Simulation summary

According to HSE06, a Si dangling bond (backed by two Si and one O) with added H near the interface of Al-doped HfO2/SiO2 on Si(001) (0.5 Å inside the Si from interface 4, where its bottom (001) surface meets SiO$_{2}$) (remark: one site in one model; a lower structure may be missing; this method missed its lab check) has a binding energy of H relative to a free H atom (positive if bound), charge state 0 before and after binding of 3.65 eV, an E$_{b}$ vs. free H atom (E$_{F}$ = E$_{V}$ of Si, positive if bound) of 3.37 eV, an E$_{bind}$ (isolated H atom reference, E$_{F}$ = E$_{V}$ + E$_{g}$/2 of Si, > 0 if bound) of 3.65 eV and a hydrogen binding energy referenced to the free atom for a Fermi level at the silicon conduction band edge (positive when bound) of 3.65 eV.
At the HISS level, a trivalent germanium center (three Ge-Ge back bonds) plus added hydrogen near the (001) Ge/GeO$_{2}$ boundary (located in Ge, interface 2 at a distance of 1.5 Å) (remark: one site in one model; a lower structure may be missing; not checked against measurements) shows a binding energy of H relative to a free H atom (positive if bound), charge state 0 before and after binding of 3.18 eV, an E$_{b}$ vs. free H atom (E$_{F}$ = E$_{V}$ of Ge, positive if bound) of 3.18 eV, an E$_{bind}$ (isolated H atom reference, E$_{F}$ = E$_{V}$ + E$_{g}$/2 of Ge, > 0 if bound) of 2.99 eV and a hydrogen binding energy referenced to the free atom for a Fermi level at the germanium conduction band edge (positive when bound) of 2.53 eV.